First-principles data

Calculations on Lu₄Sc₂CoO₁₂ (space group P1, triclinic) with r2SCAN yield a density of 7.736 g/cm³, a mean distance to the nearest neighbour of 2.009 Å, a lattice constant a of 6.111 Å, a lattice constant b of 6.151 Å, a lattice constant c of 6.172 Å and a mean distance from the Co site to its 6 nearest neighbours of 1.880 Å.
Calculations on ErMoN2 (space group R-3m) with PBEsol (remark: not the ground state) yield a density of 10.74 g/cm³, a mean distance to the nearest neighbour of 2.204 Å, a lattice constant a of 3.159 Å, a lattice constant c of 15.63 Å and a mean distance from the Er site to its 12 nearest neighbours of 2.741 Å.